DFT results

NH2N adsorbate on Cu(111); rev-vdW-DF2; d_min(N–Cu), adsorbate N to surface Cu: 1.92 Å; N–N bond distance in the adsorbate: 1.34 Å; N–H bond length in the adsorbate: 1.02 Å